Crystal  Space group  System  Functional  Remark  Result
non-crystalline In–Ga–Zn oxide with [In]:[Ga]:[Zn] = 2:3:1  -  In atom (bonded to 6 O; 3.40 Å from the defect) at an O vacancy (charge +2; the missing O was bonded to 1 In and 2 Ga; nearest metals In at 2.2 Å, Ga at 2.2 Å, Ga at 2.3 Å, In at 3.4 Å and Zn at 3.4 Å)  r2SCAN meta-GGA  not checked against measurements; a learned potential made the glass; without the cell's charged background, about 0.2 eV higher per unit of positive charge; with the core hole its sign may differ  In 1s BE shift (initial state only) vs. mean In BE of the defect-free film 0.04 eV; In 1s BE shift (initial state only, same atom, defective minus pristine) -0.12 eV
hydroxylated anatase TiO2(001), with 4.7 terminal OH per nm²  -  Si atom (in C6H19N2Si, which has no bond to the surface; bonded to 2 N and 2 C) of reacted SiMe2(NMe2)2 (turned into C6H19N2Si (with H from the slab, with no bond to the surface)), coverage 0.78 per nm²  r2SCAN+rVV10  the real surface's full reconstruction is left out; other products may be lower  smallest bonded Si–N distance 1.69 angstrom; maximum bond distance r_max(Si–N) 1.86 angstrom; smallest bonded Si–C distance 1.85 angstrom; maximum bond distance r_max(Si–C) 1.86 angstrom; height z (z = 0 at the top heavy atom of the adsorbate-free surface) 3.2 angstrom
gas-phase reaction SiF4(NH2Me) → SiF4 + MeNH2  -  -  PBE0-D3(BJ)  -  reactant Si-N distance to the leaving group 2.049 angstrom; total Mayer-Wiberg bond order to the leaving ligand 0.39; relaxed force constant of the breaking bond 80 N/m; q_Bader(leaving ligand) in the reactant 0.09 e; electronic dissociation energy to frozen fragments 161 kJ mol⁻¹
reaction MoCp2(NH)* + H* → MoCp(NH)* + CpH* on Mo/N-terminated β-Mo2N(001)  -  -  RPBE//rev-vdW-DF2  the program warned about an electronic state; a lower path, on which other bonds change too, may exist  E_TS − E_IS, with the reactants adsorbed separately as the initial state 1.35 eV
tantalum nitride (TaN)  P-6m2, #187  WC-type structure, under a constant hydrostatic pressure of 4 GPa, in tension along [0001], other stresses relaxed, stress and strain counted from the hydrostatic state  r2SCAN meta-GGA  -  tensile Cauchy stress σ at a strain of 15% 90.6 GPa
clean W(110)  -  bis(ethylbenzene)molybdenum adsorbed on a full inhibitor layer of ethanol (bound by EtOH → C2H5O* + ½ H2; 6.7 per nm²), 1.48 nm² cell  transition-state theory on optB88-vdW//r2SCAN+rVV10  not checked against measurements; with estimated vibrations  Arrhenius parameter E_a of molecular desorption at 250 °C 0.83 eV; log10 of the first-order rate constant for molecular desorption in s⁻¹ at 150 °C 8.5; log10 of the first-order rate constant for molecular desorption in s⁻¹ at 250 °C 10.4; log10 of the first-order rate constant for molecular desorption in s⁻¹ at 350 °C 11.7
gas-phase dissociation Ir(Me-amd) → Ir + Me-amd  -  Me-amd: N,N'-dimethylacetamidinato  B2GP-PLYP-D3(BJ)//ωB97X-D3(BJ)  not checked against measurements; includes a large, rough spin-orbit shift  BDE(0 K) 3.29 eV
polar orthorhombic (Pca21) HfO2 with N on 6.25% of the anion sites and compensating vacancies on 3.12% of the O sites  -  stress-free, Hf32O58N4 cell, uniform polarization reversal with oxygen crossing the cation planes, through Pbcm  GGA-PBEsol  the same calculation in r2SCAN+rVV10 missed its lab check; real films switch at far lower fields  intrinsic switching field from the maximum slope of the energy path, forward 22.8 MV/cm; intrinsic switching field from the maximum slope of the energy path, backward 20.1 MV/cm
monoclinic hafnium oxide  P2_1/c, #14  H-F pair (H_{i}–F_{O}), on the O site with 3 Hf neighbours at a mean 2.08 Å, net spin 1 μB at charge -1 and 0 μB at charge -2, in a metastable form at charge -2  HISS  one charge is never the lowest (negative U); from an extrapolated curve; such barriers missed their lab check, and real ones can be far lower  Marcus barrier for electron capture in charge state -1 0.19 eV
elementary step SiHF3* + * → SiHF2* + F* on tetragonal WSi2(112) with Si termination  -  -  rev-vdW-DF2  this method missed its lab check  transition-state energy relative to the adsorbed reactant 0.78 eV; apparent activation energy relative to the gas-phase reactant 0.55 eV
IGZO (InGaZnO4)  P2/m, #10  S substitutional on O (S_{O}), with its cations ordered, on the O site with 1 Ga + 3 In neighbours at a mean 2.15 Å, net spin 1 μB at charge +1 and 0 μB at charge 0, in a metastable form at charge +1  DD-r2SCAN  one charge is never the lowest (negative U)  mass-weighted displacement ΔQ between charge states +1 and 0 2.99 amu^½ Å; maximum ionic displacement between the +1 and 0 charge states 0.26 angstrom
O dopant at the coincident-lattice interphase boundary between Ru(0001) and body-centred cubic Ta(110)  -  one solute atom per 0.76 nm², matched at 6:5 surface cells, rotated by 19.5°, Ta strained by 0.2% and -1.8%  r2SCAN meta-GGA  not checked against measurements; an idealized interface, with no sites tried inside the Ta; the conductor would break within itself first  E_seg^FS, interstitial solute from bulk Ru to the Ru fracture surface (negative = bound) -4.25 eV
AlI3 on an otherwise clean Cu(111) surface  -  coverage 1.14 per nm², intact  r2SCAN+rVV10  partly dissociated, with a bond stretched by over 18%  net Bader charge of the adsorbate 0.14 e; Φ(with adsorbate) − Φ(without adsorbate) -0.08 eV
N on O's site in amorphous In-Ga-Zn oxide (In:Ga:Zn = 1:2:1)  -  at an O site originally bonded to Ga at 1.88 Å, Ga at 1.93 Å, Ga at 1.98 Å  HISS  a learned potential made the glass; not checked against measurements, and a related check on crystals missed; a single hole may be bound too weakly; one site in one model; includes a lasting rearrangement of the glass  U_eff -0.22 eV
gas-phase dissociative electron attachment e⁻ + CuCp(C2Me2) → Cu(C2Me2) + Cp⁻  -  C2Me2: 2-butyne  ωB97M-V//ωB97X-D3(BJ)  not checked against measurements  0 K thermochemical threshold energy 1.75 eV
methylated amorphous SiO2 (a model of SiOCH), with 2.8 Si-CH3 and 1.4 OH per nm², carrying the product of O-H* + Ru(PhEt)(Et-chd) → O-Ru(PhEt)(Et-chd·H)*  -  reaction Ru(PhEt)(Et-chd·H)* + H2 → RuH(PhEt)(Et-chd·H)* + H* (with that H on an atom that held the fragment), 1.45 nm² cell, gas at 10 Pa  transition-state theory on r2SCAN+rVV10  not checked against measurements; a by-product's leaving isn't counted; a lower path may exist; a product has no bond to the surface, and might desorb; one patch of a glass that a learned potential made; other bonds change too; the product can fall back, so it assumes a further step that takes 1 s; the slab may have a lower form  log10 of the net turnover frequency in s⁻¹ at 150 °C, neglecting competing reactions -11.1; log10 of the net turnover frequency in s⁻¹ at 250 °C, neglecting competing reactions -8.4; log10 of the net turnover frequency in s⁻¹ at 350 °C, neglecting competing reactions -6.8; log10 of the net turnover frequency in s⁻¹ at 450 °C, neglecting competing reactions -7.0
gas-phase reaction HfI4 + B(OH)(OSiH3)2 → Hf(OB(OSiH3)2)I3 + HI  -  second reactant: a molecular model of boron's hydroxyl; surface modeled: silica  ωB97M-V//ωB97X-D3(BJ)  another of the model's groups binds in the highest saddle, which may lie too low  ratio of the Eckart tunneling-corrected to the uncorrected rate constant for the highest TS at 100 °C 1.1; ratio of the Eckart tunneling-corrected to the uncorrected rate constant for the highest TS at 200 °C 1.1; ratio of the Eckart tunneling-corrected to the uncorrected rate constant for the highest TS at 300 °C 1; ratio of the Eckart tunneling-corrected to the uncorrected rate constant for the highest TS at 400 °C 1
HfCl4 adsorbed on fluorinated hexagonal La2O3(0001), with 15.0 F per nm²  -  coverage 0.83 per nm², intact  r2SCAN+rVV10  one of several forms of this termination; the surface is metastable, as it has a lower form; a bond of the surface opens  net Bader charge of the adsorbate -0.08 e; E_vac(after adsorption) − E_vac(before adsorption) 0.30 eV
bare RuAl(110) surface  -  surface Ru atom (bonded to 6 Al and 4 Ru, and to 2 Cl of the adsorbate; 0.2 Å above the adsorbate-free surface's top heavy atom) beside reacted SiCl4 (split into Cl2Si (on Ru) and 2 × Cl (on Al and Ru)), coverage 1.00 per nm²  r2SCAN ΔSCF on r2SCAN+rVV10 geometries  its lab check passed, but had no case like this; other products may be lower  ruthenium 3d5/2 core-electron binding energy shift (ΔCEBE) from the same level in the substrate 0.20 eV; initial-state contribution to the Ru 3d5/2 core-level shift relative to the substrate peak 0.39 eV; ΔBE_final(Ru 3d5/2) vs. substrate peak -0.19 eV
protonolysis channel of the gas-phase TiF4 + HN(CH3)2 reaction leading to Ti(N(CH3)2)F3 + HF  -  -  ωB97M-V//ωB97X-D3(BJ)  -  ratio of the Eckart tunneling-corrected to the uncorrected rate constant for the highest TS at 100 °C 1; ratio of the Eckart tunneling-corrected to the uncorrected rate constant for the highest TS at 200 °C 1; ratio of the Eckart tunneling-corrected to the uncorrected rate constant for the highest TS at 300 °C 1; ratio of the Eckart tunneling-corrected to the uncorrected rate constant for the highest TS at 400 °C 1
unsupported 12-cation-layer (101) slab cleaved from ferroelectric o-Hf0.5Zr0.5O2 (Pca21)  -  polar axis c, Hf and Zr in alternate planes, with 1 × (OH⁻ added on the positive face and H⁺ added on the negative face) per 37 Å² cell  PBEsol on r2SCAN+rVV10 geometries  not checked against measurements; sensitive to the arrangement of H  vacuum level offset ΔE_vac (positive polar face minus negative polar face) 0.35 eV
lutetium monosilicide (LuSi)  Cmcm, #63  missing Lu atom (v_{Lu})  r2SCAN + dilute-defect thermodynamics  this method missed its lab check on diffusion in compounds  E_f^eff (300 °C, stoichiometric) 2.11 eV; Arrhenius formation energy at 300 °C in Lu-rich material (0.2 at.% excess Lu) 4.22 eV; Arrhenius formation energy at 300 °C in Si-rich material (0.2 at.% excess Si) 0.66 eV
Pca2₁ ZrO2 with 6.25% Sr on cation sites, compensated by vacancies on 3.12% of O sites  -  (001) film at 0% biaxial strain, one quasi-random Zr30Sr2O62 cell, single domain, axis 1 the long one and 3 along the polarization as counted from fluorite  r2SCAN meta-GGA  not checked against measurements  elastic stiffness coefficient c44 (Voigt notation) 80 GPa; elastic stiffness coefficient c55 (Voigt notation) 67 GPa; elastic stiffness coefficient c66 (Voigt notation) 93 GPa
strontium-doped TiO2 anatase with interstitial hydrogen (1 Sr in place of Ti and 2 H_int in 8 formula units)  -  lowest arrangement found, stress-free, space group P2, the ideal anatase cell's axes a ≤ b  DFT-LDA  the same calculation in r2SCAN+rVV10 missed its lab check  ω_soft (E ∥ a) 270 cm-1; ω_soft (E ∥ b) 270 cm-1; soft-mode frequency ω_s in the c direction 261 cm-1; soft-mode fraction of the ionic dielectric tensor component ε_ion,aa 0.18; b-axis soft-mode contribution normalized to the b-axis ionic dielectric constant 0.18; soft-mode fraction of the ionic dielectric constant along c 0.15